DFT results

| compound | space group | case | method | remark | surface energy [J/m²] |
|---|---|---|---|---|---|
| (100) Li7CuGa8S16 surface | P-4, no. 81 | - | r2SCAN+rVV10 | - | 0.68 |
| Sc2P3N7 | P-421m | (101) surface | r2SCAN meta-GGA | - | 1.74 |
| (101) barium copper sulfide fluoride surface | P4/nmm, no. 129 | - | r2SCAN meta-GGA | - | 0.47 |
| (010) RaTiO3 surface | Pbcm, no. 57 | - | r2SCAN meta-GGA | - | 0.73 |
| (001) Cu2MoO4 surface | Fddd, no. 70 | - | r2SCAN meta-GGA | - | 0.21 |
| La3GeTe2 | I4/mmm | (001) surface | r2SCAN meta-GGA | - | 0.30 |
| (010) bismuth pyrotitanate surface | Cc, no. 9 | - | r2SCAN meta-GGA | perhaps lowered by a distortion | 0.94 |
| (11-21) CuBe4CoO6 surface | P63/mmc, no. 194 | no spin | r2SCAN+U | may be polar | 1.84 |
| (211) chalcopyrite cadmium tin diphosphide surface | - | - | r2SCAN meta-GGA | - | 0.73 |
| La3Ru | Pnma | (031) surface | r2SCAN meta-GGA | perhaps lowered by a distortion | 0.69 |
| (100) CuBe2GaTe4 surface | Pmn21, no. 31 | - | r2SCAN+rVV10 | - | 0.48 |
| Cu2InO4 | I41/a | (112) surface | r2SCAN+U+rVV10 | may be polar | 1.69 |
| YCu2 | P6/mmm | (11-22) surface | r2SCAN meta-GGA | - | 1.29 |
| cubic perovskite SrTaO3 | Pm-3m | (310) surface | r2SCAN meta-GGA | - | 1.16 |
| (100) Ba3AgIO7 surface | Cmcm, no. 63 | - | r2SCAN meta-GGA | - | 0.57 |
| Co18Au20Ge3 | I4/mmm | (001) surface | r2SCAN meta-GGA | - | 0.49 |
| (10-1) ordered In0.25Al0.75N surface | Cm, no. 8 | - | r2SCAN meta-GGA | - | 1.94 |
| (30-31) WC-type niobium(III) nitride surface | - | - | DFT (PBEsol) | - | 2.96 |
| (10-12) TiTaWC3 surface | P3m1, no. 156 | - | r2SCAN meta-GGA | - | 1.50 |
| Cs6Pt5 | R-3 | (11-20) surface | r2SCAN meta-GGA | - | 0.24 |
| BiCoS | P213 | (210) surface, no spin | r2SCAN+rVV10 | - | 1.01 |
| (102) TiCdAl2As4 surface | I-4, no. 82 | - | r2SCAN meta-GGA | - | 0.79 |
| (211) Lu3Ru4Ge13 surface | Pm-3n, no. 223 | - | r2SCAN meta-GGA | - | 1.26 |
| (111) Li3AlO3 surface | C2221, no. 20 | - | r2SCAN meta-GGA | - | 1.03 |
| (111) Mn5GeSi2 surface | Cmcm, no. 63 | - | r2SCAN meta-GGA | - | 1.72 |
| MgWOsZn | F-43m | (331) surface | r2SCAN meta-GGA | - | 2.13 |
| (001) SrLaAlTiO6 surface | P4mm, no. 99 | - | r2SCAN meta-GGA | may be polar | 1.56 |
| Pb2IrO6 | P42/mnm | (101) surface | r2SCAN meta-GGA | - | 0.55 |
| (100) spinel manganese(II) chromite surface | - | - | r2SCAN+U | may be polar | 1.99 |
| ScTaC | F-43m | (311) surface | r2SCAN meta-GGA | - | 2.20 |
| (0001) Fe4Sb2O9 surface | P321, no. 150 | - | r2SCAN+U | - | 0.02 |
| (114) anhydrous magnesium sulfate surface | I41/a, no. 88 | - | r2SCAN meta-GGA | - | 0.15 |